DFT results

GGA-PBEsol gives the (001) surface plane of rock-salt ScN (Fm3̄m) (8.9 Å thick film) a DOS within ~0.2 eV of EF of 0.018 states/eV per atom. GGA-PBEsol gives the (001) surface plane of rock-salt ZrN (Fm3̄m) (9.1 Å thick film) a DOS within ~0.2 eV of EF of 0.440 states/eV per atom. optB88-vdW gives an isolated sheet of hexagonal TaTe₂ (P6₃/mmc) (4L) a DOS within ~0.2 eV of EF of 0.660 states/eV per atom. GGA-PBE predicts that the (001) surface plane of monoclinic Al₅Cu (P2/m) (13.3 Å thick film) has a DOS within ~0.2 eV of EF of 0.379 states/eV per atom. GGA-PBEsol gives the (100) surface plane of cuprostibite (Cu₂Sb) (4.0 Å thick film) a DOS within ~0.2 eV of EF of 0.771 states/eV per atom. GGA-PBE predicts that the (010) surface plane of orthorhombic Mo₂W₂NbTa (Amm2) (4.5 Å thick film) has a DOS within ~0.2 eV of EF of 1.160 states/eV per atom. GGA-PBE gives tetragonal Co₂BaAs₂ (I4/mmm) a DOS within ~0.2 eV of EF of 0.886 states/eV per atom, a spin polarisation near the Fermi level of 23.43 % and a largest atomic spin magnetic moment of 0.191 μB. LDA predicts that the (101̄0) surface plane of trigonal ordered In₀.₅Al₀.₅As (P3̄m1) (13.3 Å thick film) has a DOS within ~0.2 eV of EF of 0.433 states/eV per atom. vdW-DF-cx predicts that tetragonal VTa₂ (I4/mmm) has a DOS within ~0.2 eV of EF of 1.472 states/eV per atom and an average vF of 4.115 10⁵ m/s. GGA-PBE predicts that the (110) surface plane of cubic CuY (Pm3̄m) (7.3 Å thick film) has a DOS within ~0.2 eV of EF of 0.862 states/eV per atom. r²SCAN gives the (110) surface plane of cubic IrNbTa₂ (Fm3̄m) (4.5 Å thick film) a DOS within ~0.2 eV of EF of 1.035 states/eV per atom. LDA gives the (110) surface plane of Heusler Ga₂IrLi (8.5 Å thick film) a DOS within ~0.2 eV of EF of 0.400 states/eV per atom. LDA gives the (001) surface plane of MnP-type NiSi (Pnma) (8.4 Å thick film) a DOS within ~0.2 eV of EF of 0.486 states/eV per atom. GGA-PBE gives an isolated sheet of monoclinic NbZrHfTe₆ (Cm) (thickness 1 layer) a DOS within ~0.2 eV of EF of 0.526 states/eV per atom. GGA-PBE gives hexagonal ZnAu (P6₃/mmc) a DOS within ~0.2 eV of EF of 0.257 states/eV per atom and an average vF of 10.75 10⁵ m/s. GGA-PBEsol predicts that the (101̄0) surface plane of rhombohedral NiRu (R3̄m) (4.5 Å thick film) has a DOS within ~0.2 eV of EF of 1.921 states/eV per atom. r²SCAN predicts that the (100) surface plane of monoclinic IrTe₂ (C2/m) (10.0 Å thick film) has a DOS within ~0.2 eV of EF of 0.443 states/eV per atom. WC predicts that a (110)-oriented slab of BiNa (thickness ≈ 14 Å, indexed as {100} in the underlying cubic cell, K substituted for the outermost Na) (remark: doubtful) has a DOS within ~0.2 eV of EF of 0.478 states/eV per atom. GGA-PBEsol gives the (100) surface of ZrLi (P4/nmm) (9.0 Å film) a DOS within ~0.2 eV of EF of 0.880 states/eV per atom. r²SCAN gives fcc Ag (remark: doubtful) a DOS within ~0.2 eV of EF of 0.251 states/eV per atom. r²SCAN gives the (110) surface of Hf3TiC2N2 (P4mm) (4.5 Å film) a DOS within ~0.2 eV of EF of 0.321 states/eV per atom. GGA-PBEsol gives tetragonal Fe₂CaPAs (I4mm) a DOS within ~0.2 eV of EF of 0.443 states/eV per atom. LDA (VWN) predicts that cubic CuIrBeLi (F4̄3m) (remark: doubtful) has a DOS within ~0.2 eV of EF of 0.225 states/eV per atom. r²SCAN gives the (100) surface plane of orthorhombic MoTi₃N₂ (Imm2) (4.1 Å thick film) a DOS within ~0.2 eV of EF of 0.794 states/eV per atom. GGA-PBEsol predicts that the (001) surface plane of monoclinic NiPdSi₂ (P2₁/m) (11.8 Å thick film) has a DOS within ~0.2 eV of EF of 0.431 states/eV per atom. GGA-PBEsol gives the (112̄0) surface plane of Nb₂CP MAX phase (8.2 Å thick film) a DOS within ~0.2 eV of EF of 0.621 states/eV per atom. GGA-PBEsol predicts that the (001) surface plane of monoclinic Al₄Ni₃ (C2/m) (13.7 Å thick film) has a DOS within ~0.2 eV of EF of 0.509 states/eV per atom. r²SCAN gives the (010) surface plane of orthorhombic HfWO₄ (Pmmm) (10.3 Å thick film) a DOS within ~0.2 eV of EF of 0.326 states/eV per atom. GGA-PBE predicts that a (001)-oriented slab of Ru (thickness ≈ 9 Å) has a DOS within ~0.2 eV of EF of 1.476 states/eV per atom. GGA-PBEsol predicts that the (101̄0) surface plane of hcp Mg (P6₃/mmc) (16.5 Å thick film) has a DOS within ~0.2 eV of EF of 0.490 states/eV per atom. GGA-PBE predicts that the (100) surface plane of tetragonal Ti₄O₅ (I4/m) (9.9 Å thick film) has a DOS within ~0.2 eV of EF of 0.374 states/eV per atom. GGA-PBE gives the (110) surface plane of tetragonal Al₄Ni (I4/m) (8.6 Å thick film) a DOS within ~0.2 eV of EF of 0.450 states/eV per atom.